Computed values

- gallium(III) nitride, pair made of Cd incorporated on the Ga sublattice and Ca incorporated on the Ga sublattice (Cd_Ga–Ca_Ga), charge +1, spin 3/2, about C1 symmetry, nucleus: Cd with 4 N at 2.12 to 2.17 Å, part of the defect, 4.01 Å from the atom with the most spin: PBEsol on HSE06 geometries (remark: a state with opposed spins is lower; the ground state is unsure; the isotropic part lacks core polarization) ¹¹¹Cd isotropic hyperfine coupling constant 92.2 MHz, ¹¹¹Cd dipolar hyperfine constant A_dip (A∥ = A_iso + 2A_dip) 0.69 MHz
- aluminum nitride, Cd incorporated on the Al sublattice (Cd_Al), charge 0, spin 1/2, about C3v symmetry, nucleus: Cd with 4 N at 2.12 to 2.26 Å, part of the defect, 2.26 Å from the atom with the most spin: r2SCAN on HSE06 geometries (remark: the isotropic part lacks core polarization) ¹¹¹Cd isotropic hyperfine coupling constant 326 MHz, ¹¹¹Cd dipolar hyperfine constant A_dip (A∥ = A_iso + 2A_dip) -53.1 MHz